Computed values

r2SCAN+rVV10 + transition-state theory with a kT/h prefactor run on Ge dangling bond with mixed back-bonding (two Si, one Ge) near SiO2-covered relaxed Si0.5Ge0.5(001), 0.9 Å into the Si0.5Ge0.5 from interface 1, total charge 0, reaction: Ge• + H2 → Ge-H + H (remark: one path at one site in one model; the released atom ends up bonded, not free; the same calculation in HSE06 missed its lab check) finished: log10 of the zero-point-corrected forward rate per second (at 125 °C) = -2.8, log10 of the zero-point-corrected forward rate per second (at 400 °C) = 3.9, log10 of the zero-point-corrected reverse rate per second (at 125 °C) = 0.5, log10 of the zero-point-corrected reverse rate per second (at 400 °C) = 5.8